Relaxed structures from a DFT study of a Ge vacancy near the interface of GeO2 on Ge(001)

They can include metastable forms and reference structures, such as a clean host or a free molecule. Learned potentials proposed many of the starting structures, and made any amorphous part.

A periodic cell (Ge123H6O63, charge -2), relaxed in r2SCAN:
192
Lattice="11.3532 0 0 0 11.3532 0 0.4811 -0.3806 28.5721" pbc="T T T"
O 5.005 4.824 0.117
H 4.361 9.294 0.087
O 5.783 0.579 0.579
O 3.171 2.818 0.823
O 8.569 8.219 0.787
H 11.137 5.414 1.013
Ge 7.211 1.367 1.328
Ge 2.043 7.434 1.319
Ge 9.756 9.462 1.32
Ge 1.98 1.65 1.467
Ge 4.283 4.021 1.532
Ge 3.877 9.173 1.516
Ge 10.18 4.359 1.568
Ge 7.458 7.111 1.699
Ge 0.195 8.393 2.672
Ge 3.062 11.178 2.745
Ge 8.605 11.18 2.667
Ge 0.186 2.745 2.79
Ge 2.953 5.627 2.788
Ge 5.924 2.79 2.855
Ge 5.739 8.361 2.901
Ge 8.748 5.596 3.073
Ge 10.074 1.251 4.11
Ge 4.501 1.258 4.188
Ge 1.549 4.194 4.235
Ge 1.526 9.873 4.173
Ge 7.195 9.861 4.208
Ge 4.418 6.902 4.327
Ge 10.234 7.058 4.302
Ge 7.259 4.158 4.358
Ge 3.043 2.744 5.582
Ge 2.957 8.403 5.625
Ge 8.662 8.424 5.634
Ge 0.105 11.244 5.624
Ge 8.746 2.711 5.653
Ge 5.874 11.264 5.706
Ge 0.165 5.558 5.752
Ge 5.882 5.579 5.796
Ge 1.556 1.349 6.972
Ge 4.428 9.799 7.027
Ge 7.282 1.351 7.098
Ge 4.448 4.102 7.109
Ge 9.925 4.292 7.147
Ge 1.57 7.011 7.116
Ge 10.083 9.815 7.08
Ge 7.503 6.85 7.182
Ge 2.981 -0.091 8.435
Ge 11.474 2.794 8.446
Ge 8.681 -0.099 8.498
Ge 3.017 5.567 8.488
Ge 5.921 8.349 8.458
Ge 5.962 2.827 8.574
Ge 11.392 8.309 8.551
Ge 7.592 4.517 9.563
Ge 9.722 6.676 9.582
Ge 4.427 1.339 9.811
Ge 1.558 9.801 9.797
Ge 10.111 1.344 9.892
Ge 1.556 4.161 9.898
Ge 4.475 6.973 9.895
Ge 7.255 9.819 9.911
Ge 8.65 2.875 11.167
Ge 5.936 5.491 11.219
Ge 11.402 5.624 11.19
Ge 8.71 8.322 11.231
Ge 3.008 8.436 11.25
Ge 0.198 -0.133 11.26
Ge 5.77 -0.098 11.272
Ge 3.025 2.724 11.294
Ge 7.218 1.426 12.525
Ge 1.55 6.99 12.585
Ge 10.112 9.789 12.637
Ge 1.626 1.255 12.691
Ge 4.451 4.177 12.693
Ge 10.108 4.158 12.691
Ge 7.22 6.981 12.68
Ge 4.381 9.836 12.745
Ge 8.627 -0.029 13.841
Ge 2.958 5.602 14.041
Ge 5.855 2.727 14.117
Ge 11.568 2.687 14.056
Ge 8.672 5.604 14.113
Ge 5.777 8.369 14.129
Ge 11.578 8.383 14.097
Ge 2.99 -0.117 14.26
Ge 10.06 1.247 15.339
Ge 7.314 9.87 15.279
Ge 1.625 4.123 15.46
Ge 7.265 4.174 15.54
Ge 10.164 6.96 15.529
Ge 4.523 1.272 15.627
Ge 4.258 7.016 15.591
Ge 1.548 9.767 15.704
Ge 9.159 8.942 16.545
Ge 10.881 10.766 16.699
Ge 8.955 2.889 16.76
Ge 6.031 -0.219 16.875
Ge 3.333 3.045 16.894
Ge 11.349 5.27 16.858
Ge 5.633 5.456 16.858
O 10.126 4.074 17.332
Ge 2.943 8.387 17.264
O 4.489 4.255 17.531
H 6.906 0.613 17.811
H 0.593 5.656 18.194
O 6.39 6.415 18.172
O 8.403 8.821 18.171
O 10.804 0.156 18.337
O 8.479 2.152 18.322
O 2.524 2.468 18.377
Ge 4.705 9.713 18.351
O 2.114 7.439 18.613
O 3.959 11.072 19.232
O 10.684 7.498 19.363
O 6.731 3.881 19.548
O 5.507 8.741 19.627
Ge 6.359 7.217 19.724
Ge 9.194 8.4 19.662
O 1.107 9.749 19.718
Ge 8.248 3.011 19.808
Ge 0.968 8.009 19.811
Ge 11.064 10.796 19.895
Ge 2.607 2.952 20.045
O 9.614 4.02 20.197
O 3.836 4.162 20.312
O 7.957 7.464 20.447
O 1.118 3.747 20.467
O 9.704 9.854 20.511
Ge 5.505 4.405 20.702
Ge 3.972 0.215 20.887
O 5.644 6.131 20.923
O 11.477 0.742 20.954
O 2.864 1.548 21.055
O 8.042 1.902 21.147
O 5.598 0.688 21.332
Ge 10.955 3.894 21.305
O 1.258 7.589 21.489
O 3.506 10.218 21.884
Ge 6.572 1.91 22.098
O 10.9 5.424 22.1
O 5.884 3.523 22.173
Ge 11.228 1.095 22.644
O 10.685 2.75 22.593
O 5.702 8.414 22.588
Ge 0.438 6.73 22.786
O 10.047 -0.009 23.245
Ge 4.428 9.496 23.171
O 3.387 2.834 23.604
O 10.461 7.562 23.619
O 1.28 0.971 23.683
O 6.982 1.524 23.735
O 7.72 6.428 23.715
Ge 6.13 7.183 23.79
O 1.72 6.246 23.881
H 3.911 3.54 24.001
O 4.686 6.146 23.964
O 3.232 8.625 24.101
O 5.028 10.826 24.138
Ge 6.563 0.099 24.647
Ge 2.09 2.226 24.597
Ge 9.255 6.732 24.619
Ge 3.196 6.937 24.556
O 7.926 10.354 24.617
Ge 9.527 -0.283 24.9
O 0.974 3.532 24.888
O 10.053 5.25 25.107
O 6.044 8.235 25.198
O 10.49 9.779 25.546
H 9.505 0.968 25.753
O 2.801 1.512 26.023
Ge 11.241 4.312 25.999
O 8.751 7.64 26.04
O 6.42 0.678 26.29
O 3.102 6.705 26.283
O 1.696 10.197 26.471
Ge 7.107 8.011 26.558
O 10.376 3.015 26.808
O 0.477 7.722 26.868
Ge 11.53 9.437 26.886
Ge 2.66 0.147 27.094
O 0.882 5.107 27.204
O 6.409 6.605 27.304
Ge 1.755 6.636 27.446
O 4.206 10.751 27.431
O 6.937 9.472 27.502
Ge 5.942 10.939 27.563
O 8.124 4.361 27.669
Ge 9.357 3.23 28.243
O 10.799 9.9 28.405
O 1.794 0.64 28.524
O 8.591 1.655 28.512
Ge 6.954 5.41 28.481

A periodic cell (Ge123H6O63, charge -4), relaxed in r2SCAN:
192
Lattice="11.3532 0 0 0 11.3532 0 0.4811 -0.3806 28.5721" pbc="T T T"
O 5.019 4.805 0.12
H 4.326 9.312 0.094
O 5.772 0.604 0.583
O 3.177 2.822 0.834
O 8.558 8.217 0.783
H 11.117 5.418 1.015
Ge 9.744 9.455 1.348
Ge 7.21 1.384 1.351
Ge 2.031 7.441 1.358
Ge 1.981 1.661 1.495
Ge 3.863 9.18 1.534
Ge 4.288 4.026 1.556
Ge 10.18 4.361 1.6
Ge 7.452 7.121 1.729
Ge 0.165 8.377 2.718
Ge 8.601 11.19 2.674
Ge 0.189 2.745 2.817
Ge 2.954 5.624 2.809
Ge 3.05 11.183 2.765
Ge 5.932 2.809 2.89
Ge 5.727 8.37 2.917
Ge 8.738 5.599 3.098
Ge 10.05 1.268 4.135
Ge 4.498 1.267 4.208
Ge 1.511 9.87 4.194
Ge 7.207 9.86 4.224
Ge 1.541 4.211 4.265
Ge 4.414 6.895 4.345
Ge 7.268 4.173 4.417
Ge 10.207 7.039 4.372
Ge 3.036 2.74 5.586
Ge 2.947 8.406 5.625
Ge 0.096 11.248 5.63
Ge 8.794 2.751 5.704
Ge 8.595 8.394 5.672
Ge 5.869 11.269 5.704
Ge 0.126 5.502 5.8
Ge 5.896 5.627 5.832
Ge 1.571 1.331 6.99
Ge 4.404 9.816 7.039
Ge 7.295 1.356 7.088
Ge 4.448 4.114 7.099
Ge 1.559 6.994 7.104
Ge 10.059 9.804 7.069
Ge 9.893 4.314 7.33
Ge 7.5 6.838 7.328
Ge 2.978 -0.097 8.407
Ge 0.155 2.763 8.389
Ge 5.875 8.382 8.393
Ge 8.678 -0.1 8.498
Ge 3.01 5.565 8.489
Ge 11.381 8.298 8.531
Ge 5.964 2.829 8.554
Ge 7.611 4.529 9.531
Ge 9.712 6.633 9.548
Ge 4.428 1.336 9.803
Ge 1.552 9.793 9.787
Ge 10.137 1.339 9.873
Ge 1.558 4.132 9.889
Ge 4.472 6.992 9.878
Ge 7.227 9.814 9.889
Ge 8.67 2.876 11.122
Ge 0.192 -0.144 11.242
Ge 5.935 5.494 11.175
Ge 11.402 5.607 11.156
Ge 8.687 8.304 11.18
Ge 3.001 8.426 11.23
Ge 5.775 -0.097 11.254
Ge 3.032 2.723 11.275
Ge 7.227 1.435 12.496
Ge 1.543 6.977 12.563
Ge 10.096 9.772 12.601
Ge 1.625 1.251 12.674
Ge 10.116 4.147 12.67
Ge 4.457 4.183 12.667
Ge 7.21 6.974 12.655
Ge 4.378 9.833 12.727
Ge 8.627 -0.03 13.81
Ge 11.566 2.682 14.037
Ge 2.959 5.601 14.018
Ge 5.862 2.733 14.09
Ge 8.67 5.596 14.076
Ge 5.779 8.366 14.107
Ge 11.564 8.374 14.069
Ge 2.99 -0.122 14.235
Ge 10.066 1.232 15.321
Ge 7.319 9.868 15.257
Ge 1.631 4.117 15.441
Ge 7.275 4.169 15.524
Ge 10.158 6.946 15.504
Ge 4.526 1.271 15.602
Ge 4.262 7.008 15.573
Ge 1.549 9.754 15.681
Ge 9.162 8.931 16.523
Ge 8.968 2.881 16.742
Ge 10.885 10.749 16.68
Ge 11.351 5.263 16.832
Ge 5.639 5.448 16.837
Ge 6.033 -0.222 16.853
Ge 3.342 3.044 16.872
Ge 2.938 8.37 17.244
O 10.14 4.059 17.337
O 4.497 4.25 17.53
H 6.894 0.602 17.811
H 0.589 5.667 18.169
O 6.398 6.401 18.168
O 8.402 8.815 18.158
O 10.807 0.152 18.325
O 8.492 2.147 18.316
Ge 4.701 9.705 18.32
O 2.53 2.467 18.367
O 2.123 7.44 18.633
O 3.955 11.06 19.222
O 10.682 7.498 19.381
O 6.728 3.869 19.542
Ge 9.189 8.405 19.649
O 5.502 8.739 19.614
Ge 6.358 7.219 19.706
O 1.104 9.753 19.739
Ge 8.25 3.005 19.794
Ge 0.969 8.011 19.815
Ge 11.058 10.799 19.883
Ge 2.61 2.948 20.03
O 9.603 4.027 20.207
O 3.83 4.165 20.317
O 7.952 7.473 20.442
O 1.118 3.735 20.468
O 9.693 9.862 20.501
Ge 5.504 4.407 20.688
Ge 3.974 0.207 20.871
O 11.469 0.744 20.949
O 5.648 6.131 20.912
O 2.875 1.548 21.046
O 8.041 1.902 21.142
O 5.598 0.684 21.325
Ge 10.954 3.894 21.301
O 1.254 7.595 21.498
O 3.509 10.218 21.883
Ge 6.569 1.911 22.089
O 10.907 5.422 22.1
O 5.881 3.523 22.161
Ge 11.233 1.098 22.64
O 10.676 2.749 22.587
O 5.705 8.417 22.598
Ge 0.439 6.731 22.791
Ge 4.427 9.499 23.173
O 10.059 -0.007 23.252
O 3.376 2.862 23.611
O 10.459 7.561 23.622
O 1.293 0.986 23.666
O 6.971 1.53 23.73
O 7.72 6.433 23.72
Ge 6.131 7.189 23.805
O 1.728 6.243 23.875
H 3.891 3.574 24.009
O 4.687 6.152 23.969
O 3.232 8.626 24.102
O 5.028 10.833 24.132
Ge 2.083 2.239 24.604
Ge 9.255 6.736 24.632
Ge 3.194 6.939 24.569
O 7.927 10.366 24.602
Ge 6.56 0.106 24.651
Ge 9.525 -0.274 24.906
O 0.95 3.529 24.889
O 10.05 5.251 25.103
O 6.049 8.24 25.212
O 10.476 9.789 25.562
H 9.494 0.986 25.747
O 2.8 1.527 26.024
Ge 11.23 4.315 26.017
O 8.748 7.65 26.044
O 6.425 0.683 26.291
O 3.105 6.694 26.289
O 1.676 10.242 26.453
Ge 7.104 8.011 26.584
O 10.366 3.021 26.82
O 0.505 7.735 26.81
Ge 11.533 9.443 26.895
Ge 2.657 0.165 27.108
O 0.879 5.122 27.198
O 6.412 6.602 27.316
O 4.208 10.758 27.391
Ge 1.756 6.652 27.469
O 6.943 9.489 27.499
Ge 5.94 10.952 27.577
O 8.139 4.388 27.677
Ge 9.354 3.243 28.272
O 10.819 9.878 28.422
O 1.799 0.657 28.534
O 8.566 1.675 28.509
Ge 6.957 5.411 28.513

A periodic cell (Ge123H6O63, charge -4), relaxed in r2SCAN:
192
Lattice="11.3532 0 0 0 11.3532 0 0.4811 -0.3806 28.5721" pbc="T T T"
O 1.298 1 -0.002
O 5.03 4.759 0.059
H 4.34 9.358 0.107
O 5.74 0.618 0.573
O 3.149 2.822 0.812
O 8.544 8.187 0.752
H 11.109 5.43 1.015
Ge 7.188 1.38 1.338
Ge 2.044 7.466 1.329
Ge 9.714 9.452 1.287
Ge 1.964 1.676 1.511
Ge 4.277 4.031 1.511
Ge 3.86 9.218 1.54
Ge 10.173 4.369 1.594
Ge 7.426 7.118 1.719
Ge 8.582 11.168 2.626
Ge 0.174 8.435 2.652
Ge 0.159 2.759 2.834
Ge 2.931 5.618 2.76
Ge 3.047 11.214 2.784
Ge 5.901 2.808 2.864
Ge 5.708 8.378 2.919
Ge 8.735 5.616 3.09
Ge 9.999 1.249 4.106
Ge 4.465 1.31 4.236
Ge 1.49 9.905 4.193
Ge 7.169 9.899 4.203
Ge 1.488 4.246 4.282
Ge 4.377 6.889 4.315
Ge 10.161 7.161 4.3
Ge 7.202 4.214 4.37
Ge 11.435 -0.067 5.642
Ge 8.634 2.694 5.622
Ge 2.975 2.759 5.616
Ge 2.947 8.421 5.605
Ge 5.838 -0.072 5.7
Ge 0.137 5.714 5.723
Ge 8.559 8.446 5.65
Ge 5.86 5.645 5.82
Ge 10.763 3.525 6.411
Ge 4.46 9.753 7.039
Ge 1.602 1.287 7.059
Ge 7.257 1.327 7.127
Ge 4.445 4.105 7.097
Ge 1.587 7.042 7.141
Ge 10.066 9.805 7.063
Ge 7.589 6.76 7.261
Ge 5.959 8.296 8.387
Ge 3.041 11.18 8.426
Ge 0.204 2.69 8.54
Ge 3.019 5.555 8.493
Ge 8.688 11.238 8.506
Ge 5.945 2.822 8.577
Ge 11.386 8.317 8.557
Ge 7.59 4.493 9.575
Ge 9.742 6.653 9.595
Ge 4.436 1.307 9.819
Ge 1.574 9.781 9.813
Ge 10.105 1.306 9.942
Ge 1.582 4.154 9.942
Ge 4.487 6.978 9.88
Ge 7.239 9.793 9.893
Ge 8.656 2.862 11.169
Ge 5.943 5.486 11.192
Ge 11.415 5.615 11.196
Ge 8.706 8.303 11.201
Ge 3.018 8.41 11.249
Ge 5.79 -0.116 11.269
Ge 3.052 2.703 11.298
Ge 0.208 11.187 11.272
Ge 7.238 1.403 12.531
Ge 1.572 6.962 12.597
Ge 10.125 9.745 12.633
Ge 1.638 1.238 12.697
Ge 10.127 4.136 12.693
Ge 4.486 4.153 12.689
Ge 7.231 6.961 12.671
Ge 4.394 9.817 12.744
Ge 8.651 -0.055 13.831
Ge 2.99 5.578 14.034
Ge 5.884 2.708 14.121
Ge 11.582 2.669 14.057
Ge 8.687 5.584 14.101
Ge 0.237 8.351 14.103
Ge 5.798 8.351 14.119
Ge 3.008 -0.137 14.255
Ge 10.081 1.216 15.338
Ge 7.338 9.847 15.275
Ge 1.652 4.104 15.456
Ge 7.295 4.155 15.547
Ge 10.176 6.928 15.534
Ge 4.541 1.254 15.626
Ge 4.284 6.994 15.59
Ge 1.566 9.743 15.705
Ge 9.18 8.917 16.546
Ge 10.9 10.738 16.7
Ge 8.987 2.866 16.759
Ge 3.359 3.031 16.887
Ge 11.373 5.244 16.854
Ge 5.658 5.436 16.857
Ge 6.053 11.115 16.868
Ge 2.96 8.361 17.26
O 10.178 4.024 17.356
O 4.511 4.239 17.545
H 6.919 0.584 17.823
H 0.613 5.649 18.189
O 6.413 6.397 18.184
O 8.416 8.812 18.178
O 10.806 0.147 18.341
O 8.493 2.139 18.33
Ge 4.718 9.697 18.336
O 2.545 2.455 18.378
O 2.14 7.43 18.643
O 3.965 11.058 19.225
O 10.698 7.492 19.383
O 6.724 3.863 19.549
O 5.521 8.737 19.631
Ge 6.374 7.215 19.723
Ge 9.206 8.396 19.667
O 1.116 9.751 19.727
Ge 8.249 3.005 19.803
Ge 0.983 8.01 19.82
Ge 11.07 10.794 19.896
Ge 2.615 2.949 20.037
O 9.599 4.035 20.203
O 3.827 4.174 20.325
O 1.117 3.736 20.454
O 7.968 7.463 20.459
O 9.714 9.849 20.522
Ge 5.503 4.406 20.698
Ge 3.979 0.209 20.874
O 5.657 6.129 20.925
O 11.487 0.738 20.961
O 2.884 1.552 21.056
O 8.046 1.908 21.155
O 5.606 0.683 21.323
Ge 10.956 3.905 21.29
O 1.262 7.611 21.507
O 3.507 10.217 21.878
Ge 6.57 1.909 22.096
O 10.911 5.439 22.076
O 5.875 3.519 22.169
Ge 11.223 1.111 22.644
O 10.684 2.766 22.579
O 5.702 8.419 22.596
Ge 0.439 6.737 22.791
O 10.013 0.037 23.236
Ge 4.422 9.498 23.171
O 3.372 2.838 23.636
O 10.454 7.563 23.614
O 1.267 0.985 23.69
O 6.966 1.532 23.736
O 7.718 6.437 23.722
Ge 6.129 7.192 23.804
O 1.726 6.24 23.871
H 3.892 3.545 24.035
O 4.686 6.153 23.965
O 3.225 8.625 24.095
O 5.016 10.838 24.124
Ge 2.063 2.239 24.625
Ge 9.252 6.745 24.632
Ge 3.192 6.938 24.564
O 7.912 10.363 24.598
Ge 6.548 0.105 24.652
Ge 9.51 -0.271 24.892
O 0.942 3.543 24.887
O 10.047 5.259 25.101
O 6.042 8.246 25.208
O 10.498 9.79 25.483
H 9.48 0.966 25.766
Ge 11.225 4.325 26.021
O 8.744 7.668 26.039
O 2.754 1.544 26.064
O 6.41 0.686 26.288
O 3.101 6.699 26.282
O 1.662 10.242 26.458
Ge 7.098 8.02 26.581
O 10.365 3.028 26.824
O 0.488 7.735 26.777
Ge 11.509 9.442 26.852
Ge 2.631 0.164 27.128
O 0.875 5.134 27.201
O 6.402 6.611 27.308
O 4.189 10.757 27.371
Ge 1.746 6.671 27.456
O 6.933 9.499 27.495
Ge 5.918 10.955 27.571
O 8.157 4.425 27.657
Ge 9.342 3.258 28.269
O 10.728 9.884 28.344
O 8.531 1.702 28.503
Ge 6.942 5.407 28.495

A periodic cell (Ge123H6O63, charge +1, net moment 1 μB), relaxed in HSE06:
192
Lattice="11.3532 0 0 0 11.3532 0 0.4811 -0.3806 28.5721" pbc="T T T"
O 8.191 1.989 0.04
H 4.355 9.281 0.101
O 4.952 4.92 0.214
O 5.813 0.541 0.583
O 8.585 8.242 0.845
O 3.167 2.828 0.89
H 11.165 5.426 1.042
Ge 7.209 1.322 1.348
Ge 2.041 7.397 1.313
Ge 9.776 9.472 1.351
Ge 1.972 1.646 1.464
Ge 10.182 4.368 1.543
Ge 3.861 9.15 1.525
Ge 4.271 4.03 1.576
Ge 7.464 7.106 1.672
Ge 0.207 8.378 2.682
Ge 3.051 11.168 2.732
Ge 8.598 11.155 2.724
Ge 0.164 2.747 2.771
Ge 2.934 5.628 2.837
Ge 5.926 2.772 2.856
Ge 5.743 8.335 2.888
Ge 8.746 5.591 3.053
Ge 10.078 1.261 4.117
Ge 4.492 1.243 4.166
Ge 1.512 4.171 4.241
Ge 7.178 9.804 4.24
Ge 1.525 9.868 4.163
Ge 7.265 4.161 4.341
Ge 4.434 6.908 4.34
Ge 10.218 7.041 4.295
Ge 3.022 2.721 5.553
Ge 2.963 8.416 5.606
Ge 0.107 11.244 5.606
Ge 8.706 2.7 5.652
Ge 8.689 8.388 5.676
Ge 5.853 11.243 5.687
Ge 5.875 5.535 5.799
Ge 0.158 5.588 5.761
Ge 1.565 1.326 6.954
Ge 4.405 9.811 7.019
Ge 7.278 1.303 7.073
Ge 4.394 4.094 7.075
Ge 10.06 4.147 7.125
Ge 1.606 7.009 7.097
Ge 10.074 9.847 7.067
Ge 7.379 6.903 7.224
Ge 2.979 -0.087 8.432
Ge 8.675 -0.1 8.503
Ge 0.183 2.728 8.492
Ge 5.857 2.725 8.466
Ge 3.014 5.564 8.487
Ge 5.858 8.401 8.493
Ge 11.492 8.412 8.462
Ge 7.36 4.29 9.632
Ge 9.963 6.937 9.703
Ge 1.586 9.839 9.842
Ge 4.391 1.319 9.855
Ge 10.124 1.31 9.894
Ge 1.584 4.152 9.9
Ge 4.435 6.996 9.891
Ge 7.23 9.851 9.91
Ge 8.714 2.861 11.171
Ge 5.903 5.561 11.224
Ge 11.433 5.582 11.208
Ge 0.198 -0.125 11.284
Ge 5.765 -0.093 11.288
Ge 3.018 2.731 11.311
Ge 3.011 8.449 11.264
Ge 8.653 8.378 11.26
Ge 7.192 1.453 12.519
Ge 1.549 7.023 12.589
Ge 1.625 1.264 12.713
Ge 4.454 4.165 12.695
Ge 10.096 4.184 12.713
Ge 7.232 6.981 12.699
Ge 10.135 9.797 12.659
Ge 4.375 9.849 12.764
Ge 8.624 -0.006 13.827
Ge 2.961 5.618 14.027
Ge 5.856 2.741 14.127
Ge 11.561 2.702 14.058
Ge 8.674 5.618 14.135
Ge 5.777 8.376 14.127
Ge 11.581 8.389 14.111
Ge 2.986 -0.106 14.269
Ge 10.051 1.264 15.338
Ge 7.306 9.894 15.266
Ge 1.631 4.135 15.451
Ge 7.259 4.187 15.542
Ge 10.171 6.977 15.537
Ge 4.519 1.278 15.629
Ge 4.254 7.034 15.585
Ge 1.551 9.783 15.709
Ge 9.166 8.972 16.527
Ge 10.887 10.788 16.697
Ge 8.937 2.895 16.763
Ge 5.627 5.468 16.848
Ge 6.022 -0.215 16.878
Ge 3.326 3.044 16.89
Ge 11.351 5.277 16.857
O 10.114 4.091 17.26
Ge 2.945 8.407 17.267
O 4.491 4.253 17.469
H 6.919 0.635 17.775
O 6.367 6.439 18.134
O 8.414 8.832 18.13
H 0.603 5.638 18.193
O 10.825 0.152 18.325
O 8.453 2.172 18.303
O 2.526 2.476 18.356
Ge 4.705 9.728 18.374
O 2.089 7.429 18.541
O 3.979 11.076 19.249
O 10.676 7.495 19.288
O 6.766 3.921 19.552
Ge 9.197 8.394 19.623
O 5.519 8.73 19.591
O 1.104 9.712 19.642
Ge 6.358 7.207 19.707
Ge 8.256 3.019 19.81
Ge 0.952 7.982 19.768
Ge 11.09 10.776 19.881
Ge 2.622 2.954 20.032
O 9.661 3.974 20.159
O 3.872 4.142 20.243
O 1.135 3.744 20.441
O 7.962 7.454 20.389
O 9.72 9.838 20.462
Ge 5.518 4.405 20.694
Ge 3.991 0.226 20.907
O 5.634 6.132 20.887
O 11.539 0.678 20.96
O 2.892 1.562 21.037
O 8.036 1.914 21.136
O 5.608 0.706 21.337
Ge 10.979 3.865 21.292
O 1.214 7.56 21.438
O 3.531 10.231 21.896
Ge 6.582 1.921 22.104
O 10.916 5.38 22.104
O 5.889 3.527 22.156
Ge 11.278 1.059 22.64
O 10.713 2.7 22.551
O 5.684 8.395 22.589
Ge 0.422 6.716 22.762
Ge 4.439 9.498 23.183
O 10.13 -0.064 23.257
O 3.402 2.878 23.645
O 10.443 7.524 23.604
O 1.326 0.987 23.676
O 6.986 1.537 23.737
O 7.697 6.409 23.709
Ge 6.112 7.164 23.779
O 1.711 6.277 23.859
H 3.912 3.587 24.047
O 4.665 6.145 23.977
O 3.247 8.633 24.116
O 5.064 10.813 24.144
Ge 3.181 6.946 24.546
Ge 6.584 0.113 24.646
Ge 2.107 2.239 24.606
Ge 9.232 6.707 24.598
O 7.95 10.382 24.624
Ge 9.558 -0.287 24.896
O 0.965 3.515 24.919
O 10.027 5.242 25.135
O 6.037 8.215 25.183
O 10.464 9.781 25.633
H 9.554 0.991 25.711
O 2.802 1.514 26.033
Ge 11.219 4.3 25.996
O 8.729 7.614 26.019
O 6.425 0.661 26.299
O 3.055 6.711 26.277
Ge 7.098 8 26.53
O 1.695 10.202 26.516
O 10.352 3.016 26.823
Ge 11.531 9.462 26.942
O 0.464 7.751 27.026
Ge 2.666 0.158 27.095
O 0.837 5.109 27.216
O 6.416 6.592 27.294
Ge 1.734 6.611 27.437
O 6.888 9.433 27.505
O 4.202 10.781 27.498
Ge 5.942 10.923 27.557
O 8.037 4.258 27.74
Ge 9.344 3.2 28.247
O 1.801 0.668 28.526
Ge 6.932 5.411 28.468
O 10.832 9.934 28.48
